Calculated properties

At the DFT-r2SCAN level, B substituting for Si at the Σ5 (310)[001] symmetric tilt grain boundary in fluorite CoSi2 (1.12 solute atoms per nm²) (remark: not checked against measurements; a lower structure may exist) shows an energy of segregation from the same kind of site in bulk CoSi2 to the most stable site (negative if bound) of -1.99 eV.